Li₂Ni₃O₁₀Si₃ [C2/c, No. 15] was studied in r2SCAN+U, where its rigidity modulus equals 63 GPa and its E-modulus equals 159 GPa.